Q: What does rev-vdW-DF2 give for AlClF adsorbed on Al/Ni-terminated NiAl(110)?
A: The minimum adsorbate–surface Al–Ni distance is 2.42 Å, the shortest bond between an Al atom of the adsorbate and an Al atom of the surface is 2.73 Å, the minimum adsorbate–surface F–Al distance is 1.95 Å, the Al–Cl bond length in the adsorbate is 2.10 Å and the Al–F bond length in the adsorbate is 1.80 Å.

Q: What does rev-vdW-DF2 give for the acetylacetonate species AlH(acac) adsorbed on the (111) face of nickel (acac: acetylacetonate)?
A: The minimum adsorbate–surface Al–Ni distance is 2.32 Å, the minimum adsorbate–surface H–Ni distance is 1.56 Å, the r_max(C–C), adsorbate-internal bonds is 1.49 Å, the Al–O bond length in the adsorbate is 1.82 Å, the C–O bond length in the adsorbate is 1.30 Å and the Al–H bond length in the adsorbate is 1.85 Å.